With r²SCAN, we obtain for ErPt<sub>2</sub>Si<sub>2</sub> [I4/mmm] an ε<sub>2</sub> at 0.5 eV excluding the intraband (Drude) term of 39, an ε<sub>2</sub> at 0.75 eV excluding the intraband (Drude) term of 40, an ε<sub>2</sub> at 1 eV excluding the intraband (Drude) term of 29, an ε<sub>2</sub> at 1.25 eV excluding the intraband (Drude) term of 22, an ε<sub>2</sub> at 1.5 eV excluding the intraband (Drude) term of 19 and an ε<sub>2</sub> at 2 eV excluding the intraband (Drude) term of 12.
With r²SCAN, we obtain for LaMnNi<sub>2</sub> [R-3m] an ε<sub>2</sub> at 0.5 eV excluding the intraband (Drude) term of 67, an ε<sub>2</sub> at 0.75 eV excluding the intraband (Drude) term of 42, an ε<sub>2</sub> at 1 eV excluding the intraband (Drude) term of 33, an ε<sub>2</sub> at 1.25 eV excluding the intraband (Drude) term of 28, an ε<sub>2</sub> at 1.5 eV excluding the intraband (Drude) term of 26 and an ε<sub>2</sub> at 2 eV excluding the intraband (Drude) term of 20.
Calculations on SrCa<sub>2</sub>LaAg<sub>4</sub> [R-3m] with r²SCAN yield an ε<sub>2</sub> at 0.5 eV excluding the intraband (Drude) term of 89, an ε<sub>2</sub> at 0.75 eV excluding the intraband (Drude) term of 32, an ε<sub>2</sub> at 1 eV excluding the intraband (Drude) term of 14, an ε<sub>2</sub> at 1.25 eV excluding the intraband (Drude) term of 6.4, an ε<sub>2</sub> at 1.5 eV excluding the intraband (Drude) term of 4.1 and an ε<sub>2</sub> at 2 eV excluding the intraband (Drude) term of 9.7.
Calculations on Zr<sub>4</sub>SnS<sub>8</sub> [R-3m] with r²SCAN yield an ε<sub>2</sub> at 0.5 eV excluding the intraband (Drude) term of 10, an ε<sub>2</sub> at 0.75 eV excluding the intraband (Drude) term of 1.9, an ε<sub>2</sub> at 1 eV excluding the intraband (Drude) term of 0.39, an ε<sub>2</sub> at 1.25 eV excluding the intraband (Drude) term of 0.60, an ε<sub>2</sub> at 1.5 eV excluding the intraband (Drude) term of 0.80 and an ε<sub>2</sub> at 2 eV excluding the intraband (Drude) term of 1.7.
Calculations on IrPdZnSn [I-4m2] with r²SCAN yield an ε<sub>2</sub> at 3 eV excluding the intraband (Drude) term of 11 and an ε<sub>2</sub> at 5 eV excluding the intraband (Drude) term of 7.4.
Calculations on VCoNi<sub>2</sub> [I-4m2] with r²SCAN yield an ε<sub>2</sub> at 0.5 eV excluding the intraband (Drude) term of 57, an ε<sub>2</sub> at 0.75 eV excluding the intraband (Drude) term of 42, an ε<sub>2</sub> at 1 eV excluding the intraband (Drude) term of 33, an ε<sub>2</sub> at 1.25 eV excluding the intraband (Drude) term of 38, an ε<sub>2</sub> at 1.5 eV excluding the intraband (Drude) term of 46 and an ε<sub>2</sub> at 2 eV excluding the intraband (Drude) term of 42.
Calculations on RhGaSn<sub>3</sub> [C2/m] with r²SCAN yield an ε<sub>2</sub> at 3 eV excluding the intraband (Drude) term of 19 and an ε<sub>2</sub> at 5 eV excluding the intraband (Drude) term of 7.2.
Calculations on Ba<sub>6</sub>Pt<sub>2</sub>Au [P-31m] with r²SCAN+rVV10 yield an ε<sub>2</sub> at 0.5 eV excluding the intraband (Drude) term of 22, an ε<sub>2</sub> at 0.75 eV excluding the intraband (Drude) term of 19, an ε<sub>2</sub> at 1 eV excluding the intraband (Drude) term of 20, an ε<sub>2</sub> at 1.25 eV excluding the intraband (Drude) term of 19, an ε<sub>2</sub> at 1.5 eV excluding the intraband (Drude) term of 15 and an ε<sub>2</sub> at 2 eV excluding the intraband (Drude) term of 7.4.
With r²SCAN, we obtain for CaZrPt2 [P4/mmm] an ε<sub>2</sub> at 3 eV excluding the intraband (Drude) term of 6.8 and an ε<sub>2</sub> at 5 eV excluding the intraband (Drude) term of 13.
Calculations on SnTe [P6<sub>3</sub>/mmc] with r²SCAN+rVV10 yield an ε<sub>2</sub> at 3 eV excluding the intraband (Drude) term of 19 and an ε<sub>2</sub> at 5 eV excluding the intraband (Drude) term of 7.0.
With r²SCAN, we obtain for CaPt<sub>2</sub>Si [Pnma] an ε<sub>2</sub> at 0.5 eV excluding the intraband (Drude) term of 39, an ε<sub>2</sub> at 0.75 eV excluding the intraband (Drude) term of 35, an ε<sub>2</sub> at 1 eV excluding the intraband (Drude) term of 26, an ε<sub>2</sub> at 1.25 eV excluding the intraband (Drude) term of 20, an ε<sub>2</sub> at 1.5 eV excluding the intraband (Drude) term of 20 and an ε<sub>2</sub> at 2 eV excluding the intraband (Drude) term of 15.
With r²SCAN, we obtain for Y<sub>3</sub>RhPt<sub>2</sub>Zn<sub>2</sub>Sn [Amm2] an ε<sub>2</sub> at 3 eV excluding the intraband (Drude) term of 13 and an ε<sub>2</sub> at 5 eV excluding the intraband (Drude) term of 8.0.
With r²SCAN, we obtain for MnFe<sub>3</sub>Si<sub>8</sub> [P4/mmm] an ε<sub>2</sub> at 3 eV excluding the intraband (Drude) term of 12 and an ε<sub>2</sub> at 5 eV excluding the intraband (Drude) term of 18.
With r²SCAN, we obtain for Y<sub>3</sub>Ni<sub>7</sub>Ge<sub>4</sub> [C2/m] an ε<sub>2</sub> at 3 eV excluding the intraband (Drude) term of 11 and an ε<sub>2</sub> at 5 eV excluding the intraband (Drude) term of 8.3.
Calculations on ScBe13 [Fm-3c] with r²SCAN yield an ε<sub>2</sub> at 0.5 eV excluding the intraband (Drude) term of 47, an ε<sub>2</sub> at 0.75 eV excluding the intraband (Drude) term of 17, an ε<sub>2</sub> at 1 eV excluding the intraband (Drude) term of 16, an ε<sub>2</sub> at 1.25 eV excluding the intraband (Drude) term of 12, an ε<sub>2</sub> at 1.5 eV excluding the intraband (Drude) term of 14 and an ε<sub>2</sub> at 2 eV excluding the intraband (Drude) term of 18.
With r²SCAN+rVV10, we obtain for CdPaI<sub>2</sub>F<sub>6</sub> [Cmmm] an ε<sub>2</sub> at 0.5 eV excluding the intraband (Drude) term of 0.19, an ε<sub>2</sub> at 0.75 eV excluding the intraband (Drude) term of 0.05, an ε<sub>2</sub> at 1 eV excluding the intraband (Drude) term of 0.05, an ε<sub>2</sub> at 1.25 eV excluding the intraband (Drude) term of 0.03, an ε<sub>2</sub> at 1.5 eV excluding the intraband (Drude) term of 0.03 and an ε<sub>2</sub> at 2 eV excluding the intraband (Drude) term of 0.10.